With r2SCAN on HSE06 geometries, we obtain for a C_O center in sapphire (Al₂O₃) (charge 0, spin 1, about C2 symmetry, nucleus: Al with 5 O at 1.86 to 1.99 Å and 1 C at 1.94 Å, 1.94 Å from the atom with the most spin, mean of 2 alike) (remark: the isotropic part lacks core polarization) a ²⁷Al Fermi contact coupling A_iso of -2.01 MHz and a ²⁷Al anisotropic hyperfine constant b (A∥ = a + 2b) of 3.21 MHz.

With DD-PBE0 on HSE06 geometries, we obtain for O_N-V_Al in w-AlN (charge -1, spin 1/2, about C1 symmetry, nucleus: Al with 4 N at 1.87 to 1.89 Å, 1.88 Å from the atom with the most spin) (remark: the isotropic part lacks core polarization) a ²⁷Al Fermi contact coupling A_iso of -25.1 MHz and a ²⁷Al anisotropic hyperfine constant b (A∥ = a + 2b) of 1.38 MHz.